Relaxed structures from a DFT study of the gas-phase ligand exchange GaF3 + Si(CH3)3(N(CH3)2) → Ga(N(CH3)2)F2 + SiF(CH3)3

They can include metastable forms and fragments. Learned potentials proposed many of the starting structures.

The reactants' complex (5 C, 3 F, 1 Ga, 15 H, 1 N and 1 Si atoms, singlet), relaxed in ωB97X-D3(BJ):
26
pbc="F F F"
Ga -2.17 -0.475 -0.912
F -2.764 1.032 -0.192
F -2.448 -0.631 -2.653
F -2.547 -1.941 0.004
C 0.267 0.555 -1.941
H -0.038 0.103 -2.895
H -0.217 1.535 -1.853
H 1.362 0.687 -1.932
N -0.163 -0.32 -0.821
C 0.347 -1.699 -1.038
H -0.103 -2.119 -1.95
H 1.442 -1.693 -1.15
H 0.065 -2.336 -0.19
Si 0.35 0.343 0.806
C 0.113 2.184 0.778
H 0.279 2.569 1.798
H 0.823 2.695 0.111
H -0.916 2.44 0.483
C -0.7 -0.472 2.098
H -1.744 -0.131 2.034
H -0.698 -1.568 2.023
H -0.312 -0.194 3.092
C 2.154 -0.084 1.026
H 2.527 0.427 1.928
H 2.319 -1.163 1.166
H 2.772 0.255 0.18
